elementary step CH2C(C)O* + O* → CHC(C)O* + OH* on Mo(110)
functional: rev-vdW-DF2
remark: this method missed its lab check
barrier height from the separately adsorbed reactants: 1.75 eV

elementary step CH3C(O)O* + O* → CH2C(O)O* + OH* on Ru(0001)
functional: RPBE//rev-vdW-DF2
remark: the barrier may be too low, as DFT didn't follow the whole path
barrier height from the separately adsorbed reactants: 2.02 eV

surface reaction Al(CH3)3Cl(ads) + RhCl2(ads) → Al(CH3)2Cl(ads) + Rh(CH3)Cl2(ads) on Rh(111)
functional: RPBE//rev-vdW-DF2
remark: a pose with a barely broken bond is lower; only an estimate, as no saddle converged; further bonds break past the saddle
barrier height from the separately adsorbed reactants: 0.27 eV